Calculated properties

DFT-r2SCAN predicts that one extra Rh atom in phosphosilicate glass whose P:Si atomic ratio is 1:8 (q = +1, midgap Fermi level, mean over the most stable site in each supercell) (remark: not checked against measurements; the glass is a bond-switching model) has a solution energy (against bulk Rh) of 3.21 eV and a solution energy (against a free Rh atom) of -2.20 eV.
DFT-r2SCAN gives a boron–germanium defect pair (B_Si–Ge_Si) in beta-silicon nitride (global-minimum configuration found for each charge state) (remark: the supercell may bias an open shell's anisotropy; not checked against measurements) a lowest principal value of the elastic dipole (positive if it expands the crystal) (charge 0) of -8.8 eV, a middle principal value of the elastic dipole (positive if it expands the crystal) (charge 0) of -3.3 eV and a highest principal value of the elastic dipole (positive if it expands the crystal) (charge 0) of -1.3 eV.
DFT-PBEsol gives the band of the Ir-F stretch of F bonded to Ir (one mode per cell) at the reacting site before the step F* + H* → HF (earlier: HF dissociates at a bond to H) on bare Ir(111) (1.0 nm² cell) a mean length of the stretching bonds of 1.947 Å.
PBEsol on HSE06 geometries predicts that an yttrium–zinc defect pair (Y_Al–Zn_Al) in alpha-alumina [R3̄c, no. 167] (charge 0, spin 1/2, about C1 symmetry, nucleus: Zn with 5 O at 1.90 to 2.24 Å, part of the defect, 2.42 Å from the atom with the most spin) (remark: the isotropic part lacks core polarization) has an isotropic ⁶⁷Zn hyperfine coupling a of -10.2 MHz and an axial ⁶⁷Zn hyperfine coupling b (A∥ = a + 2b) of -5.44 MHz.
PBEsol on rescaled r2SCAN geometries gives one additional B atom incorporated in an amorphous W₂N matrix (in one cell, at the highest saddle of the easiest endless path, with nearby atoms W 2.03, W 2.11, N 2.31, W 2.41, W 2.53 Å away, without zero-point energy) (remark: not checked against measurements; a cell of the glass isn't fully settled; the settled glass's own saddles weren't calculated, which makes the barrier unsure; for H in metallic glasses such barriers are mostly above the measured ones; a learned potential made the glass) an activation energy of permeation (per atom, from α-rhombohedral B) of 1.27 eV and an activation energy of diffusion of 2.41 eV.
DFT-r2SCAN predicts that gold on the gallium site at the undissociated screw dislocation in gallium arsenide [F4̄3m, no. 216] (Burgers vector 1/2⟨110⟩, line along ⟨110⟩, core structure: glide set, reconstructed with a double period, one defect per 16.0 Å of line) (remark: this method missed its lab check in Si) has a binding energy to the dislocation (positive if they attract, Fermi level at mid-gap, charge 0 at the core and -1 in the bulk) of 1.10 eV, a binding energy to the dislocation (positive if they attract, charge 0) of 1.30 eV, a binding energy to the dislocation (positive if they attract, charge -1) of 1.04 eV and a binding energy to the dislocation (positive if they attract, charge -2) of 0.69 eV.
PBEsol ΔSCF on r2SCAN+rVV10 geometries predicts that a surface Co atom (bonded to 9 Co, and to In of the adsorbate; level with the adsorbate-free surface's top heavy atom; one of 2 alike) beside reacted InCl3 (split into In (on Co) and 3 × Cl (on Co)) on bare Co(0001) (coverage 1.19 per nm²) (remark: its lab check passed, but had no case like this; other products may be lower; about the mean of a spin-split line) has a core-level Co 2p3/2 binding-energy shift (relative to the substrate's own line) of -0.13 eV.
r2SCAN with semicore states gives an In atom (bonded to 5 O at 2.10 to 2.18 Å) in amorphous phase of In-Ga-Zn-O with 1:3:6 cation stoichiometry (quenched sample no. 5, free of defects) (remark: such values missed their lab check, which had only other elements; a learned potential made the glass) a quadrupole coupling C_Q of ¹¹⁵In of 371 MHz.
BEEF-vdW on rev-vdW-DF2 geometries predicts that an ordered monolayer of the thiol C11H22S (R-SH → RS* + ½ H2, R = undec-10-enyl) on clean Rh(111) (remark: this kind of calculation missed its lab check) has a packing density with the lowest energy per molecule (out of 4.02, 4.6 and 5.36) of 4.02 molecules/nm².
LDA on r2SCAN+rVV10 geometries predicts that an unsupported (1̄11) nanosheet comprising 6 cationic layers of m-Hf₀.₅Zr₀.₅O₂ (P21/c) (Hf and Zr in alternate planes, 2×1 cell, bare, doped with 2 La for Hf and 1 O vacancy per 88 Å² cell, dopants in the outermost cation layer) (remark: the same calculation in r2SCAN+rVV10 missed its lab check) has a segregation energy from the film's middle (negative if favorable) of -1.757 eV per La.
DFT-HSE06 predicts that nickel in an interstitial position in rhombohedral bismuth selenide (remark: a lower state may be missing; spin-orbit coupling matters here, and is left out; less sure for a partly filled d or f shell; this method missed its lab check) has a transition level above valence band (+2/+1) of 0.64 eV and a transition level below conduction band (+2/+1) of 0.20 eV.
DD-PBE0 on HSE06 geometries predicts that a lanthanum–vacancy defect pair (La_Zr–v_O) in zirconium silicate [I4₁/amd, no. 141] (charge -2, spin 1/2, about Cs symmetry, nucleus: O with 1 Si at 1.72 Å and 2 Zr at 2.08 to 2.21 Å, 4.37 Å from the atom with the most spin, mean of 2 alike) has an isotropic ¹⁷O hyperfine coupling a of -21.8 MHz, an axial ¹⁷O hyperfine coupling b (A∥ = a + 2b) of -1.91 MHz and a net spin on the atom (in its Voronoi cell) of 0.016 electrons.
r2SCAN+rVV10 predicts that the ligand transfer Cl* + Htfac → tfac* + HCl (tfac = trifluoroacetylacetonate), which hands tfac to a top Hf atom (originally bonded to 4 O and 3 Cl) on chlorinated (1̄11)-oriented slab of monoclinic HfO₂ with 9.2 × 10¹⁴ chlorine atoms per cm² (1.31 nm² surface cell) (remark: includes the strain of a crowded layer) has a O-Hf distance at the transition state (a bond that the reaction forms) of 2.11 Å, a H-Cl distance at the transition state (a bond that the reaction forms) of 1.40 Å, a H-O distance at the transition state (a bond that the reaction breaks) of 1.39 Å and a lower bound on the transition state's imaginary frequency of 35 cm-1.
rev-vdW-DF2 gives Mn6 adsorbed on single-layer 1T-HfS₂ (most stable structure located, not reacted with the substrate) (remark: the same calculation in r2SCAN+rVV10 missed its lab check) a binding energy per atom against isolated adatoms (positive if bound) of -0.20 eV, an energy to detach one atom as an isolated adatom of -0.05 eV, a binding energy per atom against free atoms (positive if bound) of 2.47 eV, an energy to split into adsorbed clusters of 4 and 2 atoms of 0.86 eV and an energy to split into adsorbed clusters of 3 and 3 atoms of 0.15 eV.
G0W0@ωB97X-D3(BJ)//ωB97X-D3(BJ) gives gaseous HfCp2(OMe) (name: bis(cyclopentadienyl)(methoxo)hafnium) (remark: not checked against measurements) a binding energy of occupied level 1 (counted from the highest, with levels of like energy grouped) of 5.4 eV, a binding energy of occupied level 2 (counted from the highest, with levels of like energy grouped) of 8.2 eV, a binding energy of occupied level 3 (counted from the highest, with levels of like energy grouped) of 8.8 eV, a binding energy of occupied level 4 (counted from the highest, with levels of like energy grouped) of 9.1 eV, a binding energy of occupied level 5 (counted from the highest, with levels of like energy grouped) of 9.3 eV and a binding energy of occupied level 6 (counted from the highest, with levels of like energy grouped) of 10.0 eV.
r2SCAN-D4//ωB97X-D3(BJ) gives the gas-phase dissociation LaCl2(OEt) → LaCl(OEt) + Cl (remark: not checked against measurements) a bond dissociation energy at 0 K of 5.25 eV.